DFT results

La2MoO6 [C2/c] was studied in r²SCAN, where its elastic modulus c11 equals 148 GPa, its elastic modulus c12 equals 55.4 GPa, its elastic modulus c13 equals 70.4 GPa, its elastic modulus c22 equals 162 GPa, its elastic modulus c23 equals 67.8 GPa and its elastic modulus c33 equals 186 GPa. Ti2Pt9Al [P4/mmm] was studied in r²SCAN, where its elastic modulus c11 equals 364 GPa, its elastic modulus c12 equals 201 GPa, its elastic modulus c13 equals 200 GPa, its elastic modulus c33 equals 359 GPa, its elastic modulus c44 equals 131 GPa and its elastic modulus c66 equals 136 GPa. Within r²SCAN, SrPt5Al2 [Immm] is found to have an elastic modulus c44 of 47.2 GPa, an elastic modulus c55 of 90.9 GPa and an elastic modulus c66 of 56.5 GPa. Within r²SCAN, LaCO [C2/m] is found to have an elastic modulus c11 of 168 GPa, an elastic modulus c12 of 76.5 GPa, an elastic modulus c13 of 75.6 GPa, an elastic modulus c22 of 161 GPa, an elastic modulus c23 of 53.2 GPa and an elastic modulus c33 of 131 GPa. Within r²SCAN, RuIr3O8 [Immm] is found to have an elastic modulus c11 of 640 GPa, an elastic modulus c12 of 202 GPa, an elastic modulus c13 of 203 GPa, an elastic modulus c22 of 532 GPa, an elastic modulus c23 of 80.8 GPa and an elastic modulus c33 of 514 GPa. Within r²SCAN, Sr2Ca3Pd2 [C2/m] is found to have an elastic modulus c11 of 32.5 GPa, an elastic modulus c12 of 24.2 GPa, an elastic modulus c13 of 15.1 GPa, an elastic modulus c22 of 50.7 GPa, an elastic modulus c23 of 20.5 GPa and an elastic modulus c33 of 36.6 GPa. Within r2SCAN+rVV10, CdZn2Se3 [Cc] is found to have an elastic modulus c46 of -9.0 GPa. La2FePtO6 [P-1] was studied in r2SCAN+U, where its elastic modulus c45 equals 2.5 GPa, its elastic modulus c46 equals 3.7 GPa and its elastic modulus c56 equals -4.5 GPa. Within r2SCAN+rVV10, Ba2TiS4 [P21/c] is found to have an elastic modulus c11 of 50.4 GPa, an elastic modulus c12 of 32.9 GPa, an elastic modulus c13 of 27.1 GPa, an elastic modulus c22 of 61.1 GPa, an elastic modulus c23 of 27.2 GPa and an elastic modulus c33 of 76.5 GPa. Within r²SCAN, ZrTaC [C2/m] (remark: elastically unstable) is found to have an elastic modulus c46 of -93.7 GPa. Within r²SCAN, Y2Rh2Ge [C2/c] is found to have an elastic modulus c11 of 168 GPa, an elastic modulus c12 of 93.4 GPa, an elastic modulus c13 of 85.3 GPa, an elastic modulus c22 of 154 GPa, an elastic modulus c23 of 98.6 GPa and an elastic modulus c33 of 145 GPa. Mg2Ag3Zn [Cmmm] was studied in r²SCAN, where its elastic modulus c44 equals 62.0 GPa, its elastic modulus c55 equals 53.7 GPa and its elastic modulus c66 equals 14.3 GPa. Within r²SCAN, Sc4Ni3Pd [R-3m] is found to have an elastic modulus c11 of 179 GPa, an elastic modulus c12 of 88.0 GPa, an elastic modulus c13 of 85.4 GPa, an elastic modulus c33 of 180 GPa, an elastic modulus c44 of 45.0 GPa and an elastic modulus c14 of -2.1 GPa. Cs2SnF4 [Cmcm] was studied in r²SCAN, where its elastic modulus c44 equals 7.6 GPa, its elastic modulus c55 equals 5.3 GPa and its elastic modulus c66 equals 10.9 GPa. HfRuIrZn [Pmmm] was studied in r²SCAN, where its elastic modulus c11 equals 268 GPa, its elastic modulus c12 equals 176 GPa, its elastic modulus c13 equals 217 GPa, its elastic modulus c22 equals 307 GPa, its elastic modulus c23 equals 140 GPa and its elastic modulus c33 equals 305 GPa. Within r²SCAN, ScIrGa3 [Pm-3m] is found to have an elastic modulus c11 of 195 GPa, an elastic modulus c12 of 110 GPa and an elastic modulus c44 of 75.0 GPa. YPd9Zn2 [P4/mmm] was studied in r²SCAN, where its elastic modulus c11 equals 180 GPa, its elastic modulus c12 equals 134 GPa, its elastic modulus c13 equals 150 GPa, its elastic modulus c33 equals 177 GPa, its elastic modulus c44 equals 71.4 GPa and its elastic modulus c66 equals 55.4 GPa. La4CuAg3 [P4/mmm] was studied in r²SCAN, where its elastic modulus c11 equals 74.1 GPa, its elastic modulus c12 equals 43.2 GPa, its elastic modulus c13 equals 45.3 GPa, its elastic modulus c33 equals 74.0 GPa, its elastic modulus c44 equals 22.1 GPa and its elastic modulus c66 equals 21.4 GPa. Sr3Ni3Si7 [Amm2] was studied in r²SCAN, where its elastic modulus c11 equals 147 GPa, its elastic modulus c12 equals 47.9 GPa, its elastic modulus c13 equals 57.9 GPa, its elastic modulus c22 equals 176 GPa, its elastic modulus c23 equals 67.5 GPa and its elastic modulus c33 equals 166 GPa. Ba3Ag2Zn4 [C2/m] was studied in r²SCAN, where its elastic modulus c11 equals 42.8 GPa, its elastic modulus c12 equals 28.3 GPa, its elastic modulus c13 equals 26.6 GPa, its elastic modulus c22 equals 55.4 GPa, its elastic modulus c23 equals 29.0 GPa and its elastic modulus c33 equals 45.6 GPa. ZnVP2O7 [P-1] was studied in r2SCAN+U, where its elastic modulus c24 equals -26.4 GPa, its elastic modulus c25 equals -1.3 GPa, its elastic modulus c26 equals -3.8 GPa, its elastic modulus c34 equals -34.5 GPa, its elastic modulus c35 equals 2.3 GPa and its elastic modulus c36 equals -9.9 GPa. double perovskite LiPr2IrO6 was studied in r²SCAN, where its elastic modulus c11 equals 185 GPa, its elastic modulus c12 equals 92.0 GPa, its elastic modulus c13 equals 91.1 GPa, its elastic modulus c22 equals 128 GPa, its elastic modulus c23 equals 91.0 GPa and its elastic modulus c33 equals 218 GPa. Within r²SCAN, RhAsP [P21/c] is found to have an elastic modulus c11 of 301 GPa, an elastic modulus c12 of 74.9 GPa, an elastic modulus c13 of 85.7 GPa, an elastic modulus c22 of 384 GPa, an elastic modulus c23 of 73.4 GPa and an elastic modulus c33 of 319 GPa. Y2TiSi2 [P4/mbm] was studied in r²SCAN, where its elastic modulus c11 equals 164 GPa, its elastic modulus c12 equals 54.3 GPa, its elastic modulus c13 equals 58.1 GPa, its elastic modulus c33 equals 158 GPa, its elastic modulus c44 equals 83.9 GPa and its elastic modulus c66 equals 73.7 GPa. Within r²SCAN, V3Mo6Cr2 [C2/m] is found to have an elastic modulus c44 of 120 GPa, an elastic modulus c55 of 123 GPa, an elastic modulus c66 of 107 GPa, an elastic modulus c15 of 25.5 GPa, an elastic modulus c25 of -27.9 GPa and an elastic modulus c35 of 6.2 GPa. C11H12Cl2 [P-1] was studied in r2SCAN+rVV10, where its elastic modulus c11 equals 19.9 GPa, its elastic modulus c12 equals 5.5 GPa, its elastic modulus c13 equals 3.7 GPa, its elastic modulus c22 equals 14.8 GPa, its elastic modulus c23 equals 7.8 GPa and its elastic modulus c33 equals 19.8 GPa. Eu-123 (Ba2EuCu3O7) was studied in r²SCAN, where its elastic modulus c44 equals 59.2 GPa, its elastic modulus c55 equals 47.3 GPa and its elastic modulus c66 equals 90.7 GPa. YNi4Ge [Cmmm] was studied in r²SCAN, where its elastic modulus c44 equals 54.8 GPa, its elastic modulus c55 equals 87.5 GPa and its elastic modulus c66 equals 64.0 GPa. Ca2Si9B36C [Cm] was studied in r²SCAN, where its elastic modulus c46 equals 2.5 GPa. Within r2SCAN+rVV10, YAgTeS [R-3m] is found to have an elastic modulus c11 of 88.4 GPa, an elastic modulus c12 of 59.9 GPa, an elastic modulus c13 of 47.8 GPa, an elastic modulus c33 of 101 GPa, an elastic modulus c44 of 26.6 GPa and an elastic modulus c14 of -2.5 GPa. Ca3WN4 [Pmn21] was studied in r²SCAN, where its elastic modulus c11 equals 147 GPa, its elastic modulus c12 equals 102 GPa, its elastic modulus c13 equals 71.6 GPa, its elastic modulus c22 equals 150 GPa, its elastic modulus c23 equals 69.0 GPa and its elastic modulus c33 equals 78.3 GPa. Y3Ni2PdAl3 [P-62m] was studied in r²SCAN, where its elastic modulus c11 equals 135 GPa, its elastic modulus c12 equals 65.9 GPa, its elastic modulus c13 equals 93.8 GPa, its elastic modulus c33 equals 118 GPa and its elastic modulus c44 equals 56.0 GPa.